First-principles data

* BFeY [#129], under biaxial strain of +3% in the (001) plane: PBEsol (remark: doubtful) minimum first-shell distance around Y 2.813 angstrom, distance from Y to its farthest first-shell neighbor 2.869 angstrom
* Bi6LaY5 [#12]: r²SCAN minimum first-shell distance around Y 3.132 angstrom, distance from Y to its farthest first-shell neighbor 3.195 angstrom
* LiYBr4 [P2/m]: HSE06+D3 minimum first-shell distance around Y 2.740 angstrom, distance from Y to its farthest first-shell neighbor 2.819 angstrom